We ran r2SCAN on Ti2W2CoCu3 (I4mm) and found that its density of states within about 0.2 eV of the Fermi level is 0.769 states/eV per atom.
When Ta2NbN3 (P-6) (-1% biaxial strain in the (10-10) plane) is calculated with revTPSS (remark: doubtful: the average over energy may be far from the value at the Fermi level itself, and can even change the other way), the density of states within about 0.2 eV of the Fermi level is 0.100 states/eV per atom.
When Ta3Nb3Ge2 (No. 155) is calculated with LDA, the density of states within about 0.2 eV of the Fermi level is 1.231 states/eV per atom.
We ran PBE on Pd4Pt2Si3 (No. 38) (keeping the Pd4Ni2Si3 lattice) and found that its density of states within about 0.2 eV of the Fermi level is 0.172 states/eV per atom.